Simulation summary

Q: What does HSEsol give for the Mo-Au compound MoAu₅ [Cmmm, orthorhombic] (remark: not the ground state)?
A: The volume per atom is 17.1 Å^3/atom.

Task: estimate the HSE06 result for the titanium indium phosphide Ti₂InP [P6₃/mmc, hexagonal].
Answer: electronic density of states near the Fermi level (within about 0.2 eV) 0.326 states/eV per atom

Q: What does PBEsol give for the strontium magnesium oxide Sr₂Mg₃O₅ [Immm, orthorhombic]?
A: The calculated E_g^dir is 1.859 eV.

Q: What does r2SCAN give for the Ca-Ni-Zn compound CaNiZn [Imma, orthorhombic] (on the lattice of CaNiAu)?
A: The mean NN distance is 2.745 Å and the ⟨d⟩ from the Zn site to its 12 NNs is 2.906 Å.